Computed values

With r2SCAN shifted to the HSE06 gap, we obtain for CaGe4In2Ir4 (space group I-42m, no. 121) a computed offset of the absorption onset above the band gap of 0.58 eV, a photon energy hν at the 10 per micron onset of direct absorption of 1.09 eV, an absorption coefficient at 589 nm from direct transitions of 26 per μm and a theoretical maximum power conversion efficiency of a 0.5 μm thick solar cell from direct absorption of 4.6 %. With r2SCAN+rVV10, we obtain for La4RhPSe2 (space group P2/m) a g(EF) of 0.83 per eV per atom. With r²SCAN, we obtain for RbEu2F8 (space group C2/m) a mean atomic volume of 15.0 Å3/atom. Calculations on CuSn3Yb5 (space group P63/mcm, no. 193) with r²SCAN yield an Yb spin moment magnitude (with SOC) of 0.18 Bohr magnetons. Calculations on PtTi6Zn (space group Pm-3, no. 200) with r²SCAN yield an electric field gradient (EFG) Vzz at titanium nuclei of 4.38 ×10²¹ V/m², an electric field gradient asymmetry η at the titanium nucleus of 0.75, a modulus of the titanium nuclear quadrupole coupling e²Qq/h of 26.1 MHz, a highest-frequency Ti NQR line of 5.26 MHz and an electric field gradient (EFG) Vzz at zinc nuclei of 0.00 ×10²¹ V/m². With r²SCAN, we obtain for AgGa2Zn5 (space group I4/mmm, no. 139) an occupation n_4d per Ag atom of 9.8, an Ag 4d-band center vs. EF (occupied states) of -5.47 eV, an occupation n_3d per Zn atom of 10, a Zn 3d-band center vs. EF (occupied states) of -7.82 eV, an occupation n_4s per Ga atom of 1.4 and a Ga 4s-band center vs. EF (occupied states) of -6.52 eV. With r2SCAN+rVV10, we obtain for GaSiSe3 (space group C2/m) an energy separation between the two highest valence bands of 0.14 eV. With HSE06, we obtain for AuLaMgSn (space group F-43m, no. 216) a computed band gap with SOC of 0.00 eV. Calculations on Ca2Ni2Ag (space group Immm) with r²SCAN yield a modulus of the nickel nuclear quadrupole coupling e²Qq/h of 7.38 MHz, a highest-frequency Ni NQR line of 3.69 MHz, an electric field gradient (EFG) Vzz at silver nuclei of 9.20 ×10²¹ V/m² and an electric field gradient asymmetry η at the silver nucleus of 0.91. With r²SCAN, we obtain for CaIrGaAl (space group C2/m) a lightness (L*) of 77, an a* coordinate in CIELAB color space of 4, a yellowness (b*) of 9 and a CIELAB chroma C* of 10. Calculations on Hf4C2AsP (space group P-6m2) with r²SCAN yield an occupation n_5d per Hf atom of 2.9, an occupation n_2p per C atom of 3.4, a C 2p-band center vs. EF (occupied states) of -3.43 eV, an occupation n_4s per As atom of 1.5, an As 4s-band center vs. EF (occupied states) of -11.31 eV and an occupation n_4p per As atom of 3.8. With r²SCAN, we obtain for AmZn5 (space group P6/mmm, no. 191) an Am spin moment magnitude (with SOC) of 6.20 Bohr magnetons. With r²SCAN, we obtain for Sr3NiAg (space group C2/m) an occupation n_3d per Ni atom of 9.1, a Ni 3d-band center vs. EF (occupied states) of -1.68 eV, an occupation n_4d per Ag atom of 9.9 and an Ag 4d-band center vs. EF (occupied states) of -5.00 eV. Calculations on Tl2GeCl4F2 (space group C2/m) with r2SCAN+rVV10 yield an energy above the convex hull of 35 meV per atom, a crystal binding energy relative to isolated atoms of 3.34 eV atom⁻¹, a crystal density of 5.49 g/cm^3 and a SOC-corrected formation energy of -1.546 eV atom⁻¹. With r2SCAN+U, we obtain for F6Fr2Ti (space group P-3m1, no. 164) a mean Bader effective charge QB of Fr of 0.96 e, a mean Bader effective charge QB of Ti of 2.57 e and a mean Bader effective charge QB of F of -0.75 e. With r2SCAN+rVV10, we obtain for C10H16Cl2N4 (space group C2/c, no. 15) a second-order elastic constant C46 of -1.7 GPa.